DFT results

Na$_2$Ca$_2$ThO$_5$ (C2/m, #12)
functional: HSE06
calculated E$_g$^dir: 5.54 eV

CsTlSn$_2$Te$_6$ (P1, #1)
functional: HSE06
calculated E$_g$^dir: 1.13 eV